Calculated properties

## CuSrTeF in P4/nmm, #129
HSE06 with spin-orbit coupling results
ΔE$_g$ (smallest vertical gap minus band gap, HSE06 with SOC): 0.00 eV
HSE06 band gap reduction due to spin-orbit coupling: 0.21 eV